Calculated properties

DFT-PBEsol run on Rb₂BaZn₂S₄ in C2/m finished: CBM effective mass = 0.30 mₑ
DFT-PBEsol run on Pb7Bi2 in P-31m, -2.4% biaxial strain in the (0001) plane (remark: doubtful: the k-mesh, or the interpolation on it, may be too coarse) finished: D(E) averaged from about 0.2 eV below to about 0.2 eV above EF = 0.644 states/eV per atom, strain-induced change in total energy = 8.419 meV per atom, mean in-plane normal stress in the tension-positive convention = -1.916 GPa
DFT-HSE06 run on HfTe₃Se in Ama2 finished: computed band gap Eg = 0.0 eV
DFT-PBEsol run on BaTaP2 in R-3m finished: computed band gap Eg = 0.0 eV
r2SCAN+rVV10 run on HfZrTiWS₈ in P2/m finished: reflectance (589 nm) = 41.49 %, index of refraction at 589 nm = 3.176, imaginary part of the refractive index at 589 nm = 2.068, index of refraction at 193 nm = 2.157, imaginary part of the refractive index at 193 nm = 1.764
DFT-PBEsol run on GaAlP2 in P3m1, +2% biaxial strain in the (0001) plane finished: mh* (harmonic average over directions) = 0.286 mₑ, strain-induced change in total energy = 9.128 meV per atom, mean in-plane normal stress in the tension-positive convention = 3.611 GPa
DFT-PBEsol run on UGa₂ in P6/mmm (remark: doubtful: the cell's symmetry or starting geometry may have kept it from a lower structure) finished: lowest q = 0 optical phonon frequency ν_opt (minus sign if imaginary) = 111.2 cm-1
DFT-r2SCAN run on MnFe₅Co₂ in Pmmm finished: net magnetization = 2.5 Bohr magnetons per atom
DFT-PBEsol run on GeIrSi in Pnma finished: enthalpy of formation = -0.3 eV/atom
DFT-HSE06 run on Ni₄Cu₅Al₃ in P3m1 finished: D(E) averaged from about 0.4 eV below to about 0.4 eV above EF = 0.317 states/eV per atom
DFT-HSE06 run on FrCsAu₆Se₄ in C2/m finished: a-axis length = 16.16 Å, unit-cell parameter b = 6.452 Å, c-axis length = 11.53 Å, calculated density = 7.343 g cm⁻³, mean nearest-neighbour distance = 2.693 Å, β (conventional cell) = 135.8 degrees
DFT (LDA) run on Au2AlF5 in Immm finished: D(E) averaged from about 0.2 eV below to about 0.2 eV above EF = 0.475 states/eV per atom
DFT-PBEsol run on Ni₂AgCu₅ in C2/m finished: minimum distance from Cu to its nearest neighbors = 2.457 Å, d_max from Cu to its first coordination shell = 2.658 Å
PET-OMat-S (machine-learned potential) run on PdAuAg2Sn6 in P2, +1.6% uniaxial strain along [100] (remark: doubtful: it relaxed to a cell whose proportions differ from the given one's by over 8%) finished: strain-induced change in total energy = 0.393 meV per atom, σ (uniaxial, tension positive) = 0.363 GPa
DFT-PBEsol run on YAuO2 in P63/mmc, -1.5% uniaxial strain along [11-20] finished: mh* (harmonic average over directions) = 0.734 mₑ, strain-induced change in total energy = 1.672 meV per atom, σ (uniaxial, tension positive) = -2.061 GPa
DD-RSH-CAM run on SnFI in Pnma finished: computed band gap Eg = 3.3 eV